{"compound": "Ir4GeSi3", "space_group": "R3", "method": "SevenNet-0 (machine-learned potential)", "shear modulus (VRH average) [GPa]": 20.05, "Young's modulus (Voigt–Reuss–Hill average) [GPa]": 58.41, "elastic modulus C11 [GPa]": 281.3, "elastic modulus C12 [GPa]": 205.6, "elastic modulus C13 [GPa]": 190.6, "elastic modulus C33 [GPa]": 278.9}
{"compound": "nickel sulfide Ni5S8", "space_group": "C2/m", "method": "DFT-r2SCAN", "density of states within about 0.4 eV of the Fermi energy [states/eV per atom]": 0.542}
{"compound": "MgV4O8", "space_group": "F-43m", "method": "DFT-PBE", "volumetric mass density [g cm⁻³]": 4.153, "mean NN distance [angstrom]": 1.960, "cell parameter a [angstrom]": 8.289, "mean distance between the vanadium site and the 6 closest atoms [angstrom]": 1.995}
{"compound": "GaHg intermetallic", "space_group": "P2_13", "system": "-1% uniaxial strain parallel to [001]", "method": "DFT-PBE", "mean atomic volume [Å³/atom]": 23.3}
{"compound": "cadmium cobalt oxide CdCoO2", "space_group": "P-4m2", "method": "PET-OMat-S (machine-learned potential)", "remark": "not the ground state", "mean atomic volume [Å³/atom]": 14.5}
{"compound": "calcium magnesium oxide Ca3MgO4", "space_group": "P4/mmm", "method": "HSE03", "computed direct band gap [eV]": 5.285}
{"compound": "CdCl2-type NiCl2", "system": "(0001) in-plane biaxial strain of -1.5%", "method": "MACE-MPA-0+D3(BJ) (machine-learned potential)", "remark": "without LO-TO splitting", "highest phonon wavenumber at q = 0 (without LO–TO splitting) [cm^-1]": 261}
{"compound": "chromium nickel oxide Cr3NiO6", "space_group": "R3", "method": "CHGNet 0.3.0 (machine-learned potential)", "remark": "not the ground state", "mean atomic volume [Å³/atom]": 10.1}